Calculated properties

crystal & symmetry & system & functional & electron affinity [eV] \\
\hline
Hf3 S8 Zr1 & C2/m & ultrathin sheet, N = 2 layers & PBE+D3(BJ) & 5.27 \\